Computed values

rev-vdW-DF2 gives OH/Rh(211) with 1.7 acac nm⁻² preadsorbed (1.78 nm² cell, acac: acetylacetonate) a shortest bond from adsorbate O to surface Rh of 2.05 Å and a O-H bond length within the adsorbate of 0.99 Å.